| Crystal | System | Method | Remark | Effective phonon energy (charge 0, along the 0/-1 configuration coordinate) [meV] | Huang Rhys factor (charge -1, from the geometry of charge 0) | Effective phonon energy (charge -1, along the 0/-1 configuration coordinate) [meV] |
|---|---|---|---|---|---|---|
| baddeleyite-type HfO2 | hafnium–oxygen divacancy, 3-coordinate O site, mean O–Hf bond length 2.08 Å, spin-only moments 0 μB (charge 0) and 1 μB (charge -1), charge 0 in a higher-lying local minimum | hybrid DFT (HSE06) | one charge is never the lowest (negative U); one vibration describes it poorly; such values missed their lab check | 84 | 120 | 32 |